DFT results

gaseous Hf(OMe)4(thf), name: tetramethoxo(tetrahydrofuran)hafnium
functional: ωB97X-D3(BJ)
minimum Hf–O distance between central atom and ligand: 1.937 angstrom
longest Hf(center)–O(ligand) distance: 2.370 angstrom
smallest O–Hf–O bond angle: 80 degrees
largest O–Hf–O bond angle: 178 degrees